Calculated properties

AlSb (F-43m), missing antimony atom at the aluminum-terminated core of the 30° Shockley partial, Burgers vector 1/6⟨112⟩, line along ⟨110⟩, glide plane (111), core structure: glide set, with its core atoms paired along the line, one defect per 17.5 Å of line by HSE06 on r2SCAN geometries (remark: not checked against measurements) -> thermodynamically stable defect charge state at the core, midgap Fermi level -1 e, equilibrium charge state q in the bulk for EF = E_VBM + Eg/2 -1 e, +3/+1 charge-state transition energy in the bulk crystal, away from the dislocation, referenced to the bulk valence band edge 0.14 eV, +1/-1 charge-state transition energy in the bulk crystal, away from the dislocation, referenced to the bulk valence band edge 0.70 eV, -1/-3 charge-state transition energy in the bulk crystal, away from the dislocation, referenced to the bulk valence band edge 1.17 eV
single interstitial Na atom in a-HfO2, Fermi energy at midgap by r2SCAN+rVV10 on r2SCAN geometries (remark: not checked against measurements; a learned potential made the glass) -> lowest-energy charge state 1 e
GaN (P6_3mc), interstitial O at the core of the pure screw threading dislocation with b = [0001], b = [0001], u = [0001], lowest-energy core of those found, linear defect density 1/(10.4 Å) by HSE06 on r2SCAN geometries (remark: not checked against measurements) -> thermodynamically stable defect charge state at the core, midgap Fermi level 2 e, equilibrium charge state q in the bulk for EF = E_VBM + Eg/2 0.00 e, Fermi level above the bulk VBM at which the defect at the core changes between charge states +2 and 0 1.72 eV, Fermi level above the bulk VBM at which the defect at the core changes between charge states 0 and -2 2.96 eV, +2/0 charge-state transition energy in the bulk crystal, away from the dislocation, referenced to the bulk valence band edge 1.50 eV, 0/-2 charge-state transition energy in the bulk crystal, away from the dislocation, referenced to the bulk valence band edge 2.81 eV
InP (F-43m), substitutional Ga on the In site at the In-core 30° Shockley partial, Burgers vector 1/6⟨112⟩, line along ⟨110⟩, glide plane (111), core structure: glide set, with its core atoms paired along the line, one defect per 16.7 Å of line by HSE06 on r2SCAN geometries (remark: not checked against measurements) -> most stable charge state at the dislocation core with the Fermi level 65% of the way up the gap 0.00 e, thermodynamically stable defect charge state in bulk, EF at 65% of the band gap above the VBM 0.00 e
additional Co atom in organosilicate glass (SiCOH) with a 25% fraction of CH2 bridging groups, Fermi energy at midgap by r²SCAN (remark: not checked against measurements; the glass is a bond-switching model) -> lowest-energy charge state 1 e
SiC (P6_3mc), O on the C sublattice at the Si-terminated core of the Frank partial dislocation of vacancy character, 4H polytype, b = 1/4[0001], u = ⟨11-20⟩, stacking-fault plane (0001), lowest-energy core model found, linear defect density 1 per 12.3 Å by HSE06 on r2SCAN geometries (remark: not checked against measurements) -> thermodynamically stable defect charge state at the core, midgap Fermi level 0.00 e, equilibrium charge state q in the bulk for EF = E_VBM + Eg/2 2 e, Fermi level above the bulk VBM at which the defect at the core changes between charge states +2 and +1 1.00 eV, Fermi level above the bulk VBM at which the defect at the core changes between charge states +1 and 0 1.43 eV, +2/+1 charge-state transition energy in the bulk crystal, away from the dislocation, referenced to the bulk valence band edge 2.12 eV, +1/0 charge-state transition energy in the bulk crystal, away from the dislocation, referenced to the bulk valence band edge 2.33 eV
Ag interstitial in amorphous SiBCN with an H content of 8%, Fermi energy at midgap by r²SCAN (remark: not checked against measurements; the glass is a bond-switching model; no lower charge was tried; the guest binds to a flaw of the glass in some cells) -> lowest-energy charge state -1 e
Si (Fd-3m), Bi_Si at the perfect screw dislocation, Burgers vector 1/2⟨110⟩, line along ⟨110⟩, core structure: glide set, reconstructed with a double period, one defect per 15.4 Å of line by HSE06 on r2SCAN geometries (remark: not checked against measurements) -> thermodynamically stable defect charge state at the core, midgap Fermi level 1 e, equilibrium charge state q in the bulk for EF = E_VBM + Eg/2 1 e, Fermi level above the bulk VBM at which the defect at the core changes between charge states +1 and 0 0.80 eV, Fermi level above the bulk VBM at which the defect at the core changes between charge states 0 and -1 0.92 eV
single interstitial In atom in a-LaAlO3, Fermi energy at midgap by HSE06 on r2SCAN geometries (remark: not checked against measurements; a learned potential made the glass) -> lowest-energy charge state 3 e
single interstitial Mn atom in a-HfSiO4, Fermi energy at midgap by HSE06 on r2SCAN geometries (remark: not checked against measurements; a learned potential made the glass) -> lowest-energy charge state 2 e
an extra Rh atom in amorphous ZrSiO4, Fermi level at mid-gap by r2SCAN+rVV10 on r2SCAN geometries (remark: not checked against measurements; a learned potential made the glass) -> lowest-energy charge state 1 e
an extra Na atom in amorphous HfAl2O5, Fermi level at mid-gap by DD-PBE0 on r2SCAN geometries (remark: not checked against measurements; a learned potential made the glass) -> lowest-energy charge state 1 e